Task: estimate the rev-vdW-DF2 result for a two-dimensional crystal of monoclinic ordered Hf0.75Zr0.25S2 [P2/m] (2 layers thick).
Answer: IP 6.60 eV

Task: estimate the WC result for BaCaLiMgZn2 [Pm] (remark: doubtful: it includes the strain energy of another functional's geometry).
Answer: formation energy per atom -0.11 eV per atom